Simulation summary

crystal; system; functional; remark; SiO height at 6.51 fs relative to its initial position [Å]; SiO height at 13.8 fs relative to its initial position [Å]; SiO height at 22.59 fs relative to its initial position [Å]; SiO height at 36.09 fs relative to its initial position [Å]; SiO height at 54.09 fs relative to its initial position [Å]; SiO height at 87.09 fs relative to its initial position [Å]
Si0.5Ge0.5(100)-(2×1), with one H on each dimer atom, then modified (added O: 19.6 per nm²); recoil ejection of SiO from the surface, kick along the outward normal to the group SiO as a whole with ligands that it shared with its neighbours, which has 2 Si-O, 1 Si-Ge and 1 O-Si bonds to the surface and whose Si lies 4.75 Å below the highest atom, 1.22 nm² cell at 0 K, one trajectory after a recoil of 16.37 eV; r²SCAN molecular dynamics; may be off, as the trajectory didn't conserve energy well; 0.53; 1.04; 1.51; 2.03; 2.52; 3.01